DFT results

DD-RSH-CAM predicts that an O-site vacancy (V$_{O}$) in Sr$_4$Ta$_2$O$_9$ (#176) (Wyckoff 12i, at 0.08 0.35 0.6 in direct coordinates) has an ε(+1/+2) − E$_v$ of 4.45 eV, an E$_c$ − ε(+1/+2) of 3.17 eV, an ε(0/+1) − E$_v$ of 5.27 eV, a donor ionization energy (0/+1) of 2.35 eV, an acceptor ionization energy (-1/0) of 6.71 eV and an E$_c$ − ε(-1/0) of 0.91 eV.
r2SCAN+rVV10 with HSE06 band edges predicts that a S substitutional on Se (S$_{Se}$) in Sn$_2$P$_2$Se$_6$ (#14) (crystallographic site 4e, x/a = 0.1, y/b = 0.19, z/c = 0.94) (remark: further charges may be stable) has an ε(-2/0) − E$_v$ of 1.63 eV and an E$_c$ − ε(-2/0) of 0.08 eV.